DFT results

With r²SCAN, we obtain for orthorhombic Ba₂Sn in Pnma, No. 62 (absolute temperature 300 K) a grain-interior phonon thermal conductivity parallel to a at 100 nm grain size of 0.62 W/(m K), a lattice thermal conductivity along the b axis within a single 100 nm grain of 0.66 W/(m K) and a lattice thermal conductivity along the c axis within a single 100 nm grain of 0.66 W/(m K).
Calculations on hole carriers in triclinic BaAl₂(P₂O₇)₂ in P1̄, No. 2 with r2SCAN + spin-orbit coupling yield a maximum PF/τ at room temperature of 10 ×10¹⁰ W/(m K² s), a maximum PF/τ at 600 K of 14 ×10¹⁰ W/(m K² s) and a maximum PF/τ at 900 K of 14 ×10¹⁰ W/(m K² s).